First-principles data

MgAg₂Cu in I4/mmm, #139 (+2.4% (110) biaxial strain) was studied in HSE12s, where its density of states N(E) averaged over approximately EF ± 0.2 eV equals 0.256 states/eV per atom, its average band velocity magnitude at EF equals 14.55 10⁵ m/s and its mean in-plane stress σ∥ (positive = tensile) equals 3.071 GPa.

Within HSE06, GeNbSi2C3Sn in Cm is found to have a calculated energy gap of 0.0 eV.

Within AM05, In₄Sn in C2/m, #12 (+1.5% (001) biaxial strain) (remark: doubtful) is found to have an E_strain of 3.681 meV atom⁻¹.

Ag₂AuCu₂ in Cm, #8 was studied in r2SCAN, where its heat of formation equals 0.0 eV/atom.

Within PBEsol, Ba₂Y₂LiAg₃ in I4mm, #107 (-1.5% uniaxial deformation along [001]) (remark: without LO-TO splitting) is found to have a maximum zone-center phonon frequency (no LO-TO splitting) of 297 cm-1.

Pt₁₀CuNi in Imm2, #44 was studied in PBEsol, where its mean nearest-neighbour (NN) distance of copper for a coordination number of 12 equals 2.740 Å.

Within PBEsol+SOC, CrWMo₂Pt₈ in I4/mmm, #139 is found to have a net magnetic moment μ of 0.1 μ_B/atom.

Within CHGNet 0.3.0 (machine-learned potential), CrSnO₄ in P2₁3, #198 is found to have a polycrystalline longitudinal sound velocity of 2.956 km s⁻¹, a polycrystalline transverse sound velocity of 1.292 km s⁻¹ and a Debye temperature from elastic constants of 173.8 K.

Within r2SCAN+D3(BJ), Pd₄Se₇S in P3m1, #156 is found to have a calculated energy gap of 0.0 eV.

V2AuC in R-3m was studied in PBEsol, where its electron-phonon resistivity at 300 K equals 14 μΩ-cm.

Within rev-vdW-DF2, MoWO₆ in P4/n, #85 is found to have an average volume per atom of 14 Å3/atom.

In₃AlPAs₃ in R3m, #160 (-3% uniaxial deformation along [11̄00]) was studied in r2SCAN+D4, where its calculated minimum vertical band gap equals 0.685 eV.